Simulation summary

[r2SCAN+rVV10//rev-vdW-DF2] EtCp adsorbed on Ru(10-15) (remark: the same calculation in rev-vdW-DF2 missed its lab check): formation energy (against CH4(g) and H2(g)) = 4.90 eV